DFT results

CaSnZr2Se6 (P4/mmm)
functional: PBE
volume: 28.4 Å³ per atom